Calculated properties

formula, functional, remark, inverse interface capacitance with frozen ions [m²/F], added equivalent oxide thickness with frozen ions [Å]
monoclinic ZrO2(110)/fcc Au(100) stack, r2SCAN+rVV10, an idealized interface; this method failed its lab check, 1.3, 0.5
monoclinic ZrO2(11-1)/bcc Nb(100) stack, r2SCAN+rVV10, an idealized interface; this method failed its lab check, -3.4, -1.2
orthorhombic PbZrO3(001) (distorted by relaxation)/tetragonal TiAl(110) stack, r2SCAN+rVV10, carriers leaked into the film; an idealized interface; this method failed its lab check, -1.8, -0.6
C2/c Ta2O5(100) on monolayer MoS2, r2SCAN+rVV10, carriers leaked into the film; an idealized interface; this method failed its lab check, 8.6, 3.0
P42/mnm MgF2(100) on Fm-3m NiSi2(110), r2SCAN+rVV10, an idealized interface; this method failed its lab check, 9.9, 3.4
P4/nmm LaOBr(001) on Fm-3m Au(100), r2SCAN+rVV10, an idealized interface; this method failed its lab check, 2.6, 0.9
hexagonal BN(0001)/ML WSe2 stack, r2SCAN+rVV10, an idealized interface; this method failed its lab check, 8.7, 3.0
cubic BaF2(111)/cubic ZrN(100) stack, r2SCAN+rVV10, an idealized interface; this method failed its lab check, -7.0, -2.4
tetragonal Zr3GeO8(001)/cubic TiC(100) stack, r2SCAN+rVV10, an idealized interface; this method failed its lab check, 1.2, 0.4
Pm-3m BaZrO3(100) on P-6m2 WN(10-10), r2SCAN+rVV10, an idealized interface; this method failed its lab check, 1.3, 0.5
tetragonal LaOCl(001)/ML InSe stack, r2SCAN+rVV10, an idealized interface; this method failed its lab check, 13.1, 4.5
monoclinic ScAl3N4(010)/fcc Au(111) stack, r2SCAN+rVV10, an idealized interface; this method failed its lab check, -1.5, -0.5